[HSE06 on r²SCAN geometries] low-density amorphous InGaZnO4 (4.75 g/cm³), O atom (bonded to 1 In, 1 Ga and 2 Zn at 1.88 to 2.29 Å), pristine, quenched model 1 (remark: such values missed their lab check; a learned potential made the glass): ¹⁷O quadrupole coupling C_Q (eQV_zz/h) = -3.48 MHz